compound; case; functional; remark; C_Q (e²qQ/h) of ¹⁷O [MHz]; quadrupolar asymmetry
low-density a-InGaZnO4 model with ρ = 5.24 g·cm⁻³; "O atom (neighbours Zn at 1.90 Å (which has 4 O), In at 2.08 Å (4 O), In at 2.18 Å (5 O); 2.62 Å from the defect) at interstitial H (charge -1; as H on metal; nearest metals In at 1.9 Å, In at 2.1 Å, Ga at 3.1 Å, Ga at 3.1 Å and Zn at 3.4 Å)"; LAK on r²SCAN geometries; "such values missed their lab check; a learned potential made the glass; usually not the lowest form at this charge; the sign means little, as η is near 1"; -3.87; 0.92